Relaxed structures from a DFT study of Li on Mg's site next to Na on Mg's site in MgO (Fm-3m)

They can include metastable forms and reference structures, such as a clean host or a free molecule. Learned potentials proposed many of the starting structures, and made any amorphous part.

A periodic cell (LiMg78NaO80, charge -2), relaxed in DD-r2SCAN (33.3% exact exchange):
160
Lattice="4.1658 8.3316 -8.3316 8.3316 8.3316 4.1658 8.3316 -8.3316 4.1658" pbc="T T T"
Mg 4.146 6.28 -6.307
Mg 6.212 8.327 -6.285
O 6.265 6.247 -6.233
Mg 8.327 6.252 -6.25
O 8.34 8.33 -6.241
O 8.308 2.107 -4.166
Mg 10.443 2.077 -4.165
O 2.081 4.154 -4.151
Mg 4.159 4.174 -4.172
O 6.245 4.168 -4.164
Mg 8.329 4.164 -4.167
O 10.408 4.18 -4.165
O 8.332 6.249 -4.162
Mg 10.412 6.248 -4.166
Mg 6.238 6.253 -4.173
O 6.251 8.331 -4.159
Mg 8.321 8.332 -4.171
O 10.415 8.326 -4.164
O 8.319 10.401 -4.165
Mg 10.412 10.401 -4.166
O 10.409 12.383 -4.165
Mg 12.482 12.515 -4.165
O 4.174 6.244 -4.145
O 8.32 0.003 -2.075
Mg 10.445 -0.018 -2.142
Mg 12.492 2.048 -2.119
O 2.084 2.083 -2.082
Mg 4.16 2.079 -2.077
O 6.247 2.083 -2.083
Mg 8.34 2.078 -2.091
O 10.411 2.101 -2.069
O 14.581 2.084 -2.082
O 4.165 4.163 -2.082
Mg 6.248 4.163 -2.084
O 8.331 4.168 -2.083
Mg 10.417 4.163 -2.081
O 12.495 4.175 -2.077
Mg 14.578 4.164 -2.083
O 6.251 6.248 -2.085
Mg 8.332 6.248 -2.082
Mg 12.496 6.248 -2.082
O 14.566 6.25 -2.095
O 10.417 6.25 -2.085
Mg 16.687 6.253 -2.061
O 8.333 8.33 -2.086
Mg 10.412 8.332 -2.077
O 12.496 8.33 -2.083
Mg 14.584 8.329 -2.078
Mg 8.334 10.418 -2.085
O 10.414 10.4 -2.072
Mg 12.493 10.418 -2.083
O 14.578 10.413 -2.082
Mg 16.671 10.409 -2.074
Mg 10.418 12.52 -2.103
O 12.499 12.487 -2.074
Mg 14.574 12.506 -2.091
O 12.497 0.001 -2.028
Mg 6.251 -2.085 -0.004
O 8.318 -2.083 0.012
Mg 10.418 -2.079 0.009
O 2.156 0.008 0.002
Mg 4.168 0.004 0.001
O 6.25 0 0
Mg 8.341 -0.002 -0.009
O 10.407 0.011 0.021
Mg 12.49 -0.004 -0.006
Mg 2.05 2.05 0.002
O 4.173 2.091 0.001
Mg 6.25 2.087 0
O 8.331 2.083 0
Mg 10.417 2.078 -0.006
O 12.496 2.086 0.007
Mg 14.575 2.08 -0.007
Mg 4.167 4.165 0.004
O 6.249 4.155 -0.013
Mg 8.329 4.174 0.007
O 10.415 4.167 0.003
Mg 12.494 4.158 -0.003
O 14.567 4.154 -0.001
Mg 16.682 4.186 -0.001
O 8.344 6.244 -0.019
O 12.495 6.249 -0.002
Mg 14.566 6.247 -0.001
O 16.549 6.244 0
Mg 6.255 6.253 -0.008
Mg 10.407 6.252 0.011
Na 18.769 6.272 0.001
Mg 8.326 8.328 0.008
O 10.42 8.331 -0.003
Mg 12.49 8.335 0.008
O 14.565 8.343 -0.002
Mg 16.68 8.318 0
Li 20.791 8.295 0.001
O 18.682 8.449 0.001
Mg 10.407 10.412 0.006
O 12.496 10.416 0.003
Mg 14.579 10.416 -0.001
O 6.245 6.245 1.973
O 8.333 8.333 2.03
O 4.168 -4.163 2.084
Mg 6.252 -4.169 2.083
O 8.33 -4.156 2.079
Mg 10.41 -4.174 2.089
O 6.247 -2.082 2.086
Mg 8.33 -2.084 2.081
O 10.411 -2.082 2.087
Mg 12.497 -2.084 2.084
Mg 6.248 0 2.079
O 8.329 -0.001 2.086
Mg 10.415 0.004 2.083
O 12.496 0.002 2.085
Mg 14.579 0.004 2.082
Mg 4.163 2.082 2.082
O 6.249 2.069 2.073
Mg 8.329 2.087 2.084
O 10.415 2.083 2.085
Mg 12.497 2.084 2.083
O 14.579 2.086 2.082
O 4.163 4.163 2.081
Mg 6.253 4.189 2.104
O 8.334 4.155 2.076
Mg 10.408 4.174 2.093
O 12.498 4.164 2.083
Mg 14.583 4.169 2.078
O 16.66 4.164 2.085
O 10.432 6.246 2.072
O 14.567 6.247 2.093
Mg 8.313 6.28 2.143
Mg 12.493 6.252 2.087
Mg 16.686 6.253 2.061
Mg 10.379 8.327 2.122
O 12.505 8.333 2.078
Mg 14.583 8.329 2.078
O 18.741 6.245 2.194
O 14.576 0.011 4.146
O 8.339 -6.174 4.167
Mg 8.335 -4.164 4.167
O 10.422 -4.158 4.166
O 8.329 -2.079 4.164
Mg 10.42 -2.084 4.169
O 12.488 -2.083 4.153
Mg 8.335 0 4.167
O 10.415 0 4.164
Mg 12.509 -0.003 4.174
O 8.342 2.066 4.167
Mg 10.417 2.085 4.169
O 12.5 2.08 4.165
Mg 14.586 2.077 4.173
O 16.663 2.088 4.16
O 10.438 4.143 4.167
Mg 12.497 4.164 4.167
O 14.58 4.165 4.164
Mg 16.668 4.164 4.168
O 8.449 6.185 4.167
O 12.508 6.242 4.169
Mg 10.407 6.278 4.168
O 12.487 0.002 6.24
O 14.578 2.1 6.236
Mg 14.612 -0.018 6.309
Mg 16.658 2.048 6.286

A periodic cell (LiMg78NaO80, charge -2), relaxed in r2SCAN:
160
Lattice="4.2038 8.4076 -8.4076 8.4076 8.4076 4.2038 8.4076 -8.4076 4.2038" pbc="T T T"
Mg 4.184 6.337 -6.365
O 6.322 6.304 -6.29
Mg 8.403 6.309 -6.307
Mg 6.269 8.403 -6.343
O 8.416 8.406 -6.298
O 8.384 2.127 -4.204
Mg 10.539 2.095 -4.203
O 2.1 4.192 -4.189
Mg 4.196 4.213 -4.21
O 6.302 4.207 -4.202
Mg 8.405 4.202 -4.205
O 10.502 4.218 -4.203
O 4.212 6.301 -4.182
Mg 6.295 6.31 -4.211
O 8.408 6.306 -4.2
Mg 10.507 6.305 -4.204
O 6.308 8.407 -4.197
Mg 8.396 8.408 -4.209
O 10.51 8.402 -4.202
O 8.394 10.496 -4.204
Mg 10.507 10.496 -4.204
O 10.504 12.496 -4.203
Mg 12.596 12.629 -4.203
Mg 10.54 -0.018 -2.161
O 8.396 0.003 -2.094
O 2.103 2.101 -2.101
Mg 4.198 2.098 -2.096
O 6.304 2.102 -2.102
Mg 8.416 2.097 -2.11
O 10.507 2.12 -2.088
Mg 12.606 2.067 -2.139
O 14.714 2.103 -2.101
O 4.203 4.201 -2.101
Mg 6.305 4.201 -2.103
O 8.407 4.206 -2.102
Mg 10.512 4.201 -2.1
O 12.609 4.214 -2.096
Mg 14.711 4.202 -2.102
O 6.308 6.305 -2.104
Mg 8.409 6.305 -2.101
O 10.512 6.307 -2.104
Mg 12.611 6.305 -2.101
O 14.699 6.307 -2.114
Mg 16.839 6.31 -2.08
O 8.409 8.406 -2.105
Mg 10.507 8.408 -2.095
O 12.61 8.406 -2.102
Mg 14.717 8.405 -2.097
Mg 8.41 10.513 -2.104
O 10.509 10.495 -2.091
Mg 12.607 10.513 -2.102
O 14.711 10.508 -2.101
Mg 16.823 10.504 -2.092
Mg 10.513 12.634 -2.122
O 12.612 12.601 -2.093
Mg 14.707 12.62 -2.11
O 12.611 0.001 -2.047
Mg 6.308 -2.104 -0.004
O 8.393 -2.102 0.012
Mg 10.513 -2.098 0.009
O 2.176 0.008 0.002
Mg 4.206 0.004 0.001
O 6.307 0 0
Mg 8.417 -0.002 -0.009
O 10.502 0.011 0.021
Mg 12.604 -0.004 -0.007
Mg 2.069 2.068 0.002
O 4.211 2.11 0.001
Mg 6.307 2.106 0
O 8.407 2.102 -0.001
Mg 10.512 2.097 -0.006
O 12.61 2.105 0.007
Mg 14.708 2.099 -0.007
Mg 4.205 4.203 0.004
O 6.306 4.193 -0.013
Mg 8.405 4.212 0.007
O 10.51 4.205 0.003
Mg 12.608 4.195 -0.003
O 14.7 4.191 -0.001
Mg 16.835 4.224 -0.001
Mg 6.312 6.31 -0.007
O 8.42 6.301 -0.019
Mg 10.502 6.309 0.011
O 12.609 6.306 -0.002
Mg 14.699 6.304 -0.001
O 16.699 6.301 0
Na 18.94 6.329 0.001
Mg 8.403 8.403 0.008
O 10.516 8.407 -0.003
Mg 12.604 8.412 0.008
O 14.698 8.419 -0.002
Mg 16.833 8.394 0
Li 20.981 8.371 0.001
O 18.852 8.527 0.001
Mg 10.502 10.507 0.006
O 12.61 10.512 0.003
Mg 14.712 10.511 -0.001
O 6.303 6.302 1.991
O 8.409 8.409 2.048
O 4.206 -4.201 2.103
Mg 6.309 -4.208 2.102
O 8.406 -4.194 2.098
Mg 10.505 -4.212 2.108
O 6.303 -2.101 2.105
Mg 8.406 -2.103 2.1
O 10.506 -2.101 2.106
Mg 12.611 -2.103 2.103
Mg 6.305 0 2.098
O 8.405 -0.001 2.105
Mg 10.51 0.004 2.102
O 12.61 0.002 2.104
Mg 14.712 0.004 2.101
Mg 4.201 2.101 2.101
O 6.306 2.088 2.091
Mg 8.405 2.106 2.103
O 10.51 2.102 2.104
Mg 12.612 2.103 2.102
O 14.713 2.105 2.101
O 4.201 4.201 2.101
Mg 6.31 4.227 2.123
O 8.41 4.193 2.094
Mg 10.503 4.212 2.112
O 12.612 4.202 2.102
Mg 14.716 4.207 2.097
O 16.812 4.202 2.104
O 10.527 6.304 2.09
Mg 12.607 6.309 2.106
O 14.7 6.304 2.112
Mg 16.838 6.31 2.08
Mg 10.474 8.403 2.142
O 12.619 8.41 2.097
Mg 14.716 8.405 2.097
Mg 8.389 6.337 2.163
O 18.913 6.302 2.214
O 8.415 -6.231 4.205
Mg 8.411 -4.202 4.205
O 10.517 -4.196 4.204
O 8.405 -2.098 4.202
Mg 10.516 -2.103 4.207
O 12.602 -2.102 4.19
Mg 8.411 0 4.205
O 10.51 0 4.202
Mg 12.624 -0.003 4.212
O 14.709 0.011 4.184
O 8.418 2.085 4.205
Mg 10.512 2.104 4.207
O 12.614 2.099 4.204
Mg 14.719 2.095 4.211
O 16.815 2.107 4.198
O 10.533 4.18 4.205
Mg 12.611 4.202 4.205
O 14.713 4.203 4.202
Mg 16.82 4.202 4.206
O 8.526 6.241 4.205
Mg 10.502 6.335 4.206
O 12.622 6.299 4.207
O 12.601 0.002 6.297
O 14.711 2.119 6.293
Mg 16.81 2.067 6.344
Mg 14.745 -0.018 6.366

A periodic cell (LiMg78NaO80, net moment 2 μB), relaxed in HSEsol:
160
Lattice="4.1752 8.3503 -8.3503 8.3503 8.3503 4.1752 8.3503 -8.3503 4.1752" pbc="T T T"
Na 4.175 6.258 -6.258
O 6.358 6.275 -6.277
Mg 6.293 8.343 -6.275
O 8.355 12.528 -6.257
O 8.356 2.083 -4.173
Mg 10.46 2.08 -4.177
Mg 4.174 4.186 -4.186
O 6.265 4.174 -4.175
Mg 8.351 4.176 -4.181
O 10.434 4.184 -4.176
Mg 6.248 6.257 -4.19
O 8.355 6.265 -4.169
Mg 10.436 6.263 -4.176
O 12.523 6.267 -4.176
O 6.25 8.347 -4.18
Mg 8.351 8.344 -4.177
O 10.438 8.347 -4.177
Mg 12.525 8.34 -4.173
O 8.347 10.437 -4.181
Mg 10.43 10.426 -4.17
O 10.449 12.528 -4.171
O 4.174 6.262 -4.06
Mg 12.527 12.419 -4.116
Mg 12.524 2.171 -2.152
Mg 6.258 0.006 -2.086
O 8.334 0.016 -2.084
Mg 10.405 -0.006 -2.098
O 2.085 2.088 -2.086
Mg 4.169 2.089 -2.084
O 6.263 2.092 -2.082
Mg 8.346 2.095 -2.094
O 10.432 2.098 -2.091
O 14.615 2.096 -2.094
O 4.176 4.162 -2.071
Mg 6.257 4.178 -2.09
O 8.348 4.175 -2.088
Mg 10.428 4.185 -2.096
O 12.522 4.197 -2.084
Mg 14.62 4.184 -2.092
O 6.27 6.263 -2.075
Mg 8.345 6.264 -2.096
O 10.437 6.265 -2.087
Mg 12.525 6.269 -2.089
O 14.612 6.265 -2.087
Mg 6.267 8.345 -2.078
Mg 10.434 8.35 -2.088
O 12.525 8.343 -2.085
Mg 14.616 8.349 -2.082
O 16.71 8.35 -2.079
O 8.345 8.353 -2.095
Mg 8.349 10.443 -2.092
O 10.427 10.425 -2.092
Mg 12.525 10.407 -2.067
O 14.625 10.423 -2.085
Mg 16.705 10.438 -2.08
O 12.527 12.409 -2.088
Mg 10.451 12.538 -2.083
Mg 14.601 12.537 -2.082
O 12.524 0.157 -2.003
Mg 6.265 -2.09 -0.002
O 8.341 -2.085 0.002
Mg 10.45 -2.093 -0.014
O 2.07 -0.016 0.017
Mg 4.185 0.001 0.002
O 6.266 0.005 0.002
Mg 8.347 -0.006 -0.001
O 10.445 -0.001 -0.001
O 12.522 2.04 -0.042
Mg 2.063 2.08 -0.002
O 4.172 2.083 0.005
Mg 6.263 2.092 0.002
O 8.353 2.1 0.014
Mg 10.435 2.081 -0.01
Mg 14.614 2.078 -0.014
Mg 4.172 4.168 0.005
O 6.271 4.176 0.011
Mg 8.35 4.182 -0.016
O 10.437 4.172 0.003
Mg 12.523 4.191 -0.006
O 14.601 4.168 -0.004
Mg 16.696 4.175 0.004
Mg 6.258 6.267 -0.003
O 8.354 6.26 -0.018
Mg 10.445 6.271 -0.008
O 12.525 6.264 0.001
Mg 14.609 6.265 -0.002
O 16.683 6.262 -0.011
Mg 18.758 6.275 0.009
O 14.609 8.35 0.004
O 18.805 8.336 0.019
Mg 8.352 8.37 -0.018
O 10.44 8.35 -0.007
Mg 12.52 8.351 0.009
Mg 16.69 8.352 0.002
Mg 10.439 10.44 -0.002
O 12.525 10.425 0.016
Mg 14.609 10.44 0
O 10.438 12.526 -0.002
Mg 12.523 -0.059 0.105
Mg 8.353 6.327 2.007
O 8.352 8.367 2.025
Mg 6.265 -4.178 2.087
O 8.349 -4.166 2.075
Mg 10.439 -4.173 2.087
Mg 4.194 -2.091 2.09
O 6.265 -2.086 2.086
Mg 8.351 -2.089 2.08
O 10.427 -2.086 2.1
Mg 12.523 -2.107 2.117
O 4.192 0.013 2.087
Mg 6.266 0 2.088
O 8.352 -0.002 2.084
Mg 10.431 -0.01 2.101
O 12.522 0.01 2.121
Mg 4.178 2.093 2.085
O 6.274 2.098 2.092
Mg 8.353 2.068 2.091
O 10.438 2.09 2.086
Mg 12.524 2.083 2.109
O 14.601 2.083 2.077
Mg 6.262 4.189 2.099
O 8.354 4.217 2.136
Mg 10.441 4.185 2.095
O 12.521 4.161 2.076
Mg 14.61 4.169 2.085
O 16.689 4.168 2.08
O 6.263 6.269 2.083
O 10.444 6.266 2.08
Mg 12.527 6.268 2.085
O 14.607 6.262 2.083
Mg 16.681 6.26 2.088
O 18.692 6.277 2.075
Mg 10.414 8.355 2.098
O 12.519 8.35 2.098
O 8.352 6.179 4.02
O 8.349 -6.197 4.16
Mg 8.35 -4.155 4.156
O 10.441 -4.167 4.179
Mg 10.437 -2.088 4.178
O 12.526 -2.09 4.184
O 10.44 -0.003 4.181
Mg 12.532 -0.001 4.19
O 14.612 0.003 4.172
O 8.354 2.054 4.165
Mg 10.447 2.074 4.187
O 12.525 2.09 4.18
Mg 14.615 2.087 4.178
O 16.698 2.099 4.163
O 10.431 4.175 4.177
Mg 12.53 4.173 4.184
O 14.61 4.172 4.17
Mg 16.702 4.178 4.169
Mg 10.47 6.273 4.183
O 12.541 6.259 4.161
Mg 12.526 -2.083 6.262
Mg 14.639 0.004 6.275
O 14.614 2.087 6.263
Mg 16.702 2.092 6.26
O 12.534 4.167 6.262
Li 16.701 0.204 8.149

A periodic cell (LiMg78NaO80, charge -1, net moment 1 μB), relaxed in HSEsol:
160
Lattice="4.1752 8.3503 -8.3503 8.3503 8.3503 4.1752 8.3503 -8.3503 4.1752" pbc="T T T"
O 6.269 6.267 -6.256
Mg 8.355 6.27 -6.255
O 8.357 8.349 -6.258
Mg 6.234 8.356 -6.291
Mg 8.348 10.438 -6.263
Mg 4.165 6.282 -6.226
Li 12.504 0.179 -4.176
O 8.335 2.105 -4.179
Mg 10.461 2.089 -4.176
O 2.088 4.164 -4.162
Mg 4.167 4.174 -4.169
O 6.258 4.179 -4.177
Mg 8.349 4.173 -4.176
O 10.43 4.187 -4.178
O 4.187 6.257 -4.15
Mg 6.262 6.269 -4.17
O 8.349 6.262 -4.173
Mg 10.437 6.261 -4.175
Mg 8.338 8.35 -4.179
O 10.436 8.341 -4.174
Mg 12.526 8.339 -4.174
O 6.261 8.351 -4.169
O 8.335 10.424 -4.174
Mg 10.417 10.407 -4.175
O 10.435 12.405 -4.174
Mg 12.461 12.426 -4.174
O 8.35 0 -2.086
Mg 10.471 -0.018 -2.14
O 12.53 -0.013 -2.054
O 2.089 2.088 -2.087
Mg 4.172 2.085 -2.083
O 6.264 2.087 -2.09
Mg 8.36 2.08 -2.098
O 10.439 2.102 -2.077
Mg 12.522 2.067 -2.114
O 14.612 2.09 -2.086
O 4.176 4.172 -2.086
Mg 6.262 4.171 -2.089
O 8.35 4.175 -2.091
Mg 10.44 4.173 -2.089
O 12.522 4.183 -2.082
Mg 14.612 4.175 -2.086
O 6.266 6.263 -2.088
Mg 8.352 6.262 -2.089
O 10.44 6.263 -2.09
Mg 12.526 6.261 -2.088
O 14.601 6.263 -2.099
Mg 16.721 6.265 -2.068
O 8.349 8.349 -2.09
Mg 10.435 8.348 -2.082
O 12.525 8.347 -2.086
Mg 14.617 8.343 -2.082
Mg 8.35 10.44 -2.088
O 10.437 10.423 -2.076
Mg 12.518 10.426 -2.076
O 14.607 10.446 -2.097
Mg 16.707 10.435 -2.08
Mg 10.433 12.54 -2.097
O 12.522 12.522 -2.091
Mg 14.601 12.539 -2.082
Mg 6.273 -2.085 -0.005
O 8.343 -2.088 0.008
Mg 10.436 -2.085 0.016
O 2.152 0.013 0.001
Mg 4.19 0.02 0
O 6.268 0.001 -0.002
Mg 8.362 -0.004 -0.011
O 10.437 0.011 0.018
Mg 12.52 0.003 0.002
Mg 2.068 2.071 0.002
O 4.183 2.096 0
Mg 6.266 2.09 -0.003
O 8.353 2.088 -0.001
Mg 10.44 2.084 -0.007
O 12.521 2.09 0.006
Mg 14.608 2.087 -0.004
Mg 4.177 4.175 0.003
O 6.266 4.165 -0.012
Mg 8.346 4.174 -0.006
O 10.435 4.178 0.005
Mg 12.522 4.169 -0.003
O 14.597 4.163 0.003
Mg 16.713 4.191 -0.001
Mg 6.262 6.266 -0.014
O 8.365 6.257 -0.022
Mg 10.44 6.269 -0.001
O 12.522 6.262 0
Mg 14.6 6.261 -0.002
O 16.59 6.257 -0.001
Na 18.791 6.268 0
O 10.442 8.35 -0.001
Mg 16.719 8.332 -0.002
Mg 8.346 8.354 0.001
Mg 12.521 8.353 0.007
O 14.6 8.363 -0.004
O 18.76 8.453 -0.001
Mg 10.431 10.435 0.006
O 12.525 10.441 0.001
Mg 14.614 10.437 0
O 6.279 6.257 1.984
Mg 6.268 -4.176 2.087
O 8.35 -4.167 2.084
Mg 10.435 -4.182 2.094
O 6.261 -2.087 2.089
Mg 8.35 -2.089 2.086
O 10.437 -2.087 2.092
Mg 12.526 -2.089 2.093
Mg 6.263 -0.002 2.083
O 8.351 -0.003 2.088
Mg 10.439 0 2.089
O 12.523 0.006 2.094
Mg 14.611 0.006 2.088
O 6.265 2.073 2.078
Mg 8.344 2.076 2.077
O 10.432 2.098 2.1
Mg 12.522 2.093 2.089
O 14.608 2.093 2.091
O 4.175 4.173 2.088
Mg 6.258 4.19 2.099
O 8.347 4.173 2.093
Mg 10.425 4.19 2.085
O 12.514 4.179 2.098
Mg 14.617 4.18 2.083
O 16.7 4.173 2.09
Mg 8.34 6.283 2.054
O 10.445 6.267 2.086
Mg 12.53 6.271 2.082
O 14.602 6.262 2.096
Mg 16.723 6.266 2.066
O 8.355 8.338 2.055
Mg 14.62 8.348 2.08
Mg 10.41 8.355 2.118
O 12.532 8.352 2.084
O 18.805 6.256 2.192
O 8.36 -6.195 4.175
Mg 8.355 -4.171 4.176
O 10.446 -4.169 4.176
O 8.348 -2.086 4.173
Mg 10.444 -2.091 4.179
O 12.52 -2.087 4.167
O 10.439 -0.002 4.176
Mg 12.535 -0.004 4.185
O 14.609 0.014 4.161
O 8.358 2.054 4.176
Mg 10.433 2.067 4.179
O 12.507 2.106 4.177
Mg 14.618 2.086 4.182
O 16.7 2.09 4.174
O 10.385 4.223 4.177
Mg 12.542 4.185 4.177
O 14.613 4.177 4.173
Mg 16.705 4.175 4.178
O 8.505 6.154 4.176
Mg 10.514 6.34 4.177
O 12.543 6.262 4.178
O 14.611 2.104 6.25
O 12.521 0.003 6.256
Mg 14.645 -0.017 6.313
Mg 16.697 2.067 6.289
O 12.516 4.182 6.253

A periodic cell (LiMg78NaO80, charge -2), relaxed in HSEsol:
160
Lattice="4.1752 8.3503 -8.3503 8.3503 8.3503 4.1752 8.3503 -8.3503 4.1752" pbc="T T T"
Mg 4.155 6.294 -6.321
Mg 8.345 6.266 -6.264
Mg 6.227 8.346 -6.299
O 8.359 8.349 -6.255
O 6.279 6.261 -6.247
O 8.327 2.112 -4.175
Mg 10.467 2.082 -4.174
O 2.086 4.163 -4.161
Mg 4.168 4.184 -4.181
O 6.259 4.178 -4.174
Mg 8.348 4.173 -4.176
O 10.431 4.19 -4.174
O 4.183 6.258 -4.154
Mg 6.252 6.267 -4.182
O 8.351 6.263 -4.171
Mg 10.435 6.262 -4.175
O 10.438 8.345 -4.173
O 6.265 8.35 -4.168
Mg 8.339 8.35 -4.18
O 8.337 10.425 -4.175
Mg 10.435 10.424 -4.175
O 10.432 12.411 -4.175
Mg 12.511 12.543 -4.174
O 8.339 0.003 -2.08
Mg 10.468 -0.018 -2.146
O 2.089 2.087 -2.087
Mg 4.169 2.084 -2.082
O 6.261 2.088 -2.088
Mg 8.359 2.082 -2.096
O 10.435 2.106 -2.073
Mg 12.52 2.053 -2.124
O 14.614 2.089 -2.086
O 4.174 4.173 -2.087
Mg 6.262 4.172 -2.088
O 8.35 4.177 -2.088
Mg 10.44 4.172 -2.086
O 12.523 4.185 -2.082
Mg 14.611 4.173 -2.088
O 6.265 6.262 -2.09
Mg 8.351 6.262 -2.086
O 10.441 6.264 -2.089
Mg 12.525 6.262 -2.087
O 14.599 6.264 -2.1
Mg 16.724 6.267 -2.066
O 8.352 8.349 -2.09
O 12.524 8.349 -2.088
Mg 14.617 8.348 -2.083
Mg 10.436 8.35 -2.081
Mg 8.353 10.441 -2.09
O 10.437 10.424 -2.076
Mg 12.521 10.442 -2.088
O 14.611 10.437 -2.087
Mg 16.709 10.433 -2.078
Mg 10.441 12.548 -2.107
O 12.527 12.515 -2.078
Mg 14.606 12.534 -2.095
O 12.526 0.001 -2.033
Mg 6.265 -2.089 -0.004
O 8.336 -2.088 0.012
Mg 10.441 -2.084 0.01
O 2.16 0.008 0.002
Mg 4.178 0.004 0.001
O 6.264 0 0
Mg 8.359 -0.002 -0.009
O 10.43 0.011 0.02
Mg 12.518 -0.004 -0.007
Mg 2.055 2.055 0.002
O 4.182 2.095 0.001
Mg 6.264 2.091 0
O 8.349 2.088 0
Mg 10.44 2.083 -0.005
O 12.524 2.091 0.007
Mg 14.608 2.084 -0.007
Mg 4.176 4.175 0.004
O 6.263 4.165 -0.013
Mg 8.348 4.183 0.007
O 10.438 4.176 0.003
Mg 12.522 4.167 -0.003
O 14.6 4.163 -0.001
Mg 16.72 4.195 -0.001
Mg 6.269 6.267 -0.008
O 8.363 6.258 -0.019
Mg 10.431 6.266 0.011
O 12.523 6.263 -0.002
Mg 14.598 6.261 -0.001
O 16.586 6.258 0
Na 18.811 6.286 0.001
Mg 8.345 8.346 0.008
O 10.444 8.35 -0.003
Mg 16.718 8.337 0
Li 20.838 8.314 0.001
Mg 12.518 8.354 0.008
O 14.597 8.362 -0.002
O 18.725 8.469 0.001
Mg 10.431 10.436 0.006
O 12.524 10.44 0.003
Mg 14.612 10.44 -0.001
O 6.259 6.259 1.977
O 8.351 8.352 2.035
O 4.177 -4.173 2.089
Mg 6.266 -4.179 2.088
O 8.349 -4.166 2.084
Mg 10.433 -4.184 2.093
O 6.26 -2.086 2.09
Mg 8.349 -2.088 2.085
O 10.434 -2.087 2.092
Mg 12.525 -2.089 2.088
Mg 6.262 0 2.084
O 8.348 -0.001 2.091
Mg 10.439 0.004 2.088
O 12.524 0.002 2.09
Mg 14.612 0.004 2.086
Mg 4.173 2.086 2.087
O 6.263 2.074 2.077
Mg 8.348 2.091 2.089
O 10.438 2.088 2.089
Mg 12.526 2.089 2.088
O 14.612 2.09 2.087
O 4.172 4.172 2.086
Mg 6.267 4.198 2.109
O 8.352 4.165 2.08
Mg 10.431 4.184 2.097
O 12.527 4.174 2.087
Mg 14.615 4.178 2.083
O 16.697 4.173 2.09
Mg 8.332 6.294 2.148
O 10.455 6.26 2.076
Mg 12.521 6.266 2.092
O 14.6 6.261 2.097
Mg 16.723 6.267 2.066
Mg 10.402 8.345 2.127
Mg 14.615 8.348 2.083
O 12.533 8.352 2.083
O 18.784 6.259 2.2
O 8.358 -6.189 4.176
Mg 8.354 -4.173 4.176
O 10.445 -4.168 4.175
O 8.348 -2.084 4.173
Mg 10.444 -2.088 4.178
O 12.516 -2.088 4.162
Mg 8.354 0 4.176
O 10.438 0 4.174
Mg 12.538 -0.003 4.184
O 14.609 0.011 4.155
O 8.361 2.071 4.176
Mg 10.441 2.089 4.178
O 12.528 2.085 4.175
Mg 14.619 2.081 4.182
O 16.7 2.093 4.17
O 10.462 4.152 4.177
Mg 12.525 4.174 4.177
O 14.612 4.175 4.173
Mg 16.705 4.173 4.177
O 8.468 6.199 4.176
Mg 10.431 6.292 4.177
O 12.536 6.256 4.179
O 14.611 2.105 6.25
O 12.515 0.003 6.254
Mg 14.644 -0.018 6.322
Mg 16.695 2.053 6.3
